First-principles data

(2×2)-O_hcp/Ru(0001) at θ_O = 0.25, surface Ru atom (bonded to O and 9 Ru, and to N of the adsorbate; 0.9 Å below the adsorbate-free surface's top heavy atom; one of 2 alike) beside the adsorbed product of the step Ti(NMe2)4 → Ti(NMe2)3* + NMe2*, coverage 0.99 per nm² / PBEsol ΔSCF on r2SCAN+rVV10 geometries (remark: its lab check passed, but had no case like this; the product may have lower forms) / Ru 3d5/2 core-level binding energy relative to E_F (calibrated against one experimental peak) 280.17 eV / Ru 3d5/2 relative binding energy (substrate line set to zero) 0.17 eV